First-principles data

| formula | space group | theory | shear modulus [GPa] | Young's modulus [GPa] |
|---|---|---|---|---|
| FeCuGa | Cmcm, no. 63 | DFT (r2SCAN) | 49 | 132 |